Simulation summary

r2SCAN+D3(BJ) predicts that Ag2SnGeTe4 (space group Fmm2, orthorhombic) has a density of states within about 0.2 eV of the Fermi level of 0.063 states/eV per atom.